First-principles data

[r2SCAN+rVV10] K₃Pa₃PuSe₈ (R-3m, no. 166): states at the Fermi level = 0.52 per eV per atom
[r²SCAN] Ca₂Ni₃RhAs₄ (P-4m2, no. 115): states at the Fermi level = 0.55 per eV per atom
[r²SCAN] Cu4AuZn5 (P4/mmm): states at the Fermi level = 0.24 per eV per atom
[r²SCAN] FeRu₄Ir₄ (I4/mmm, no. 139): states at the Fermi level = 0.97 per eV per atom